First-principles data

crystal, case, method, remark, result
amorphous SiO2 with 4.1 OH per nm², "etch step (*O)3SiF + CH2F2(g) → (*O)2SiF2 + *OCH2F (CH2F2 breaking the Si-O back bond), at the Si that starts bonded to F at 1.58, O at 1.60, O at 1.61 and O at 1.63 Å, whose 1.63 Å bond breaks, 1.45 nm² cell", HSE06-D3(BJ)//r2SCAN+rVV10 with a CCSD(T) cluster correction, "r2SCAN+rVV10 missed its lab check on barriers; a lower path may exist; one patch of a glass that a learned potential made; one site of one small amorphous model; the reference surface relaxed to a lower form; the surface is metastable, as it has a lower form", "activation energy from the adsorbed state 2.84 eV; energy of the transition state with respect to the infinitely separated reactants 2.47 eV; backward activation energy Ea,b 3.79 eV; overall reaction barrier, taken as the greatest climb from any state to one after it 2.84 eV"
clean Si(111)-2×2 with adatoms, "reaction BCl3(g) → BCl2* + Cl* (dissociative adsorption; BCl2 goes to the Si rest atom and Cl to the Si adatom) at an adatom and the nearest rest atom (bare Si and bare Si), 1.54 nm² cell", rev-vdW-DF2//r2SCAN+rVV10, r2SCAN+rVV10 missed its lab check on barriers, activation energy from the adsorbed state 0.21 eV; barrier height measured from the separated reactants -1.19 eV; barrier ΔE‡ to the back reaction 0.77 eV